Simulation summary

formula; system; method; remark; change in the interfacial barrier E_C − E_F on ferroelectric switching (P away from minus toward the electrode) [eV]
slab of hexagonal wurtzite Al0.67Sc0.33N(0001) in contact on both sides with the B-terminated surface of short-circuited ZrB2(0001) electrodes; 8 cation layers, cation-ordered alloy with the minority species in zigzag chains, AlB2-structured ZrB2 strained into lattice match with the film, sharp-interface monodomain model; TASK on r²SCAN+rVV10 geometries; "the same calculation in r2SCAN+rVV10 missed its lab check; includes any change in the interface's bonding"; -1.20